triclinic Sc₂V₃O₈ (scandium vanadium oxide) (P1̄, #2), (001) surface plane, Sc termination above 2 O by r2SCAN+U => sphere-integrated magnetisation of the outermost vanadium atoms 1.39 μB
monoclinic Cl1 Er1 Mo1 O4 (C2/m, #12), point defect Oᵢ by r2SCAN with HSE06 band edges => zero-phonon line energy E_ZPL for capture of an electron by the defect with charge -1 1.75 eV, reorganisation energy λ for electron capture by a centre of charge -1 1.74 eV, mean phonon energy Eph for capture of an electron by the -1 charge state 49 meV, classical energy barrier to non-radiative electron capture by the defect in charge state -1 0.00 eV